DFT results

Q: What does r²SCAN+rVV10 give for tricarbonyl(trimethylenemethane)ruthenium adsorbed on a full inhibitor layer of diethyl disulfide (bound by Et2S2 → 2 C2H5S*; 2.5 per nm²) on bare Ru(0001) surface (in-plane cell area 1.57 nm²) (remark: not checked against measurements)?
A: The adsorption energy of the intact molecule, negative when bound is -0.42 eV.

Q: What does rev-vdW-DF2//r²SCAN+rVV10 give for tris(cyclopentadienyl)lanthanum adsorbed on a full inhibitor layer of (dimethylamino)trimethylsilane (bound by SiMe3(NMe2) + H* → SiC3H9* + C2H7N; 2.5 per nm²), less one molecule per cell, on amorphous HfO₂ with 6.7 OH per 100 Å² of surface (in-plane cell area 1.19 nm²) (remark: not checked against measurements; one patch of a glass that a learned potential made)?
A: The adsorption energy of the intact molecule, negative when bound is -1.09 eV.

Task: estimate the optB88-vdW//r²SCAN+rVV10 result for H2 adsorbed on a full inhibitor layer of pivalic acid (bound by tBuCOOH → C5H9O2* + ½ H2; 3.9 per nm²) on bare TiN(100) slab (in-plane cell area 1.78 nm²) (remark: r2SCAN+rVV10 missed its lab check on layers' densities and losses; the reference surface relaxed to a lower form).
Answer: adsorption energy of the intact molecule, negative when bound -0.20 eV

Task: estimate the optB88-vdW//r²SCAN+rVV10 result for hydridodimethylaluminium adsorbed on a full inhibitor layer of (dimethylamino)trimethylsilane (bound by SiMe3(NMe2) + H* → SiC3H9* + C2H7N; 2.8 per nm²), less one molecule per cell, on amorphous SiO2 with 4.1 OH per nm² (1.45 nm² cell) (remark: not checked against measurements; one patch of a glass that a learned potential made; the slab has a lower form).
Answer: adsorption energy of the intact molecule, negative when bound -1.00 eV